When V_O in a-In-Ga-O (In:Ga = 3:1) (structure 6, 180 atoms per cell) is calculated with DD-PBE0 (remark: a learned potential made the glass; not checked against measurements; corrected for the glass's own relaxation), the long-range diffusion barrier relative to the most stable site, q = +2 is 1.30 eV.

We ran HISS on interstitial H in amorphous In-Ga-Zn oxide (In:Ga:Zn = 1:1:2) (162-atom sample no. 4) (remark: a learned potential made the glass; the activation energy is too high, to judge by measurements) and found that its long-range diffusion barrier relative to the most stable site, q = +1 is 1.57 eV.

When a-Ga2O3 containing one V_O (structure 4, 180 atoms per cell) is calculated with HSE06 (relaxed in HSE06) (remark: a learned potential made the glass; not checked against measurements; corrected for the glass's own relaxation; a lower path may be missing), the long-range diffusion barrier relative to the most stable site, q = +2 is 1.62 eV.

When V_O in a-In-Ga-O (In:Ga = 1:5) (structure 1, 180 atoms per cell) is calculated with HSE06 hybrid DFT (remark: a learned potential made the glass; not checked against measurements), the long-range diffusion barrier relative to the most stable site, q = +2 is 1.65 eV.

We ran r2SCAN meta-GGA on interstitial H in amorphous In-Ga-Zn oxide (In:Ga:Zn = 10:1:1) (177-atom sample no. 1) (remark: a learned potential made the glass; the activation energy is too high, to judge by measurements) and found that its long-range diffusion barrier relative to the most stable site, q = +1 is 1.66 eV.

When H at an interstitial site in amorphous In-Ga-Zn oxide (In:Ga:Zn = 1:3:6 at. ratio) (structure 8, 154 atoms per cell) is calculated with HSE06 (relaxed in HSE06) (remark: a learned potential made the glass; the activation energy is too high, to judge by measurements), the long-range diffusion barrier relative to the most stable site, q = +1 is 1.27 eV.

When an O vacancy in amorphous In-Ga oxide (In:Ga = 2:1) (180-atom sample no. 2) is calculated with HISS (remark: a learned potential made the glass; not checked against measurements), the long-range diffusion barrier relative to the most stable site, q = +2 is 1.35 eV.

We ran DD-PBE0 on V_O in a-Ga-Zn-O (Ga:Zn = 1:2) (structure 6, 156 atoms per cell) (remark: a learned potential made the glass; not checked against measurements) and found that its long-range diffusion barrier relative to the most stable site, q = +2 is 1.16 eV.

We ran r2SCAN meta-GGA on O-site vacancy in amorphous quaternary In–Ga–Zn–O, In:Ga:Zn = 2:3:1 (structure 2, 174 atoms per cell) (remark: a learned potential made the glass; not checked against measurements; corrected for the glass's own relaxation) and found that its long-range diffusion barrier relative to the most stable site, q = +2 is 1.77 eV.

When H interstitial in amorphous InGaZnO4 (cooling rate 270 K/ps) (structure 1, 168 atoms per cell) is calculated with HISS (remark: a learned potential made the glass; the activation energy is too high, to judge by measurements), the long-range diffusion barrier relative to the most stable site, q = +1 is 1.53 eV.

We ran HISS on O-site vacancy in amorphous quaternary In–Ga–Zn–O, In:Ga:Zn = 1:4:1 (structure 6, 174 atoms per cell) (remark: a learned potential made the glass; not checked against measurements; the highest saddle's energy is only estimated) and found that its long-range diffusion barrier relative to the most stable site, q = +2 is 2.16 eV.

When V_O in a-In-Zn-O (In:Zn = 1:5) (mean value over samples) is calculated with r2SCAN meta-GGA (remark: a learned potential made the glass; not checked against measurements), the long-range diffusion barrier relative to the most stable site, q = +2 is 1.24 eV.